| Formula | Symmetry | Method | Cell volume per atom [Å3/atom] |
|---|---|---|---|
| hexagonal Ca3SeC3 | P-6m2 | MACE-MPA-0 (machine-learned potential) | 19.1 |
| TaIr3Si2 | P4/mmm | DFT-PBEsol | 13.8 |